With WC, we obtain for Cd₅S₂SeTe₂ (I4mm) (remark: doubtful: it includes the strain energy of another functional's geometry) a ΔH_f of -0.35 eV/atom.
Calculations on Co3Ni8 (C2/m) with SOGGA yield a magnetization M of 0.93 μB/atom.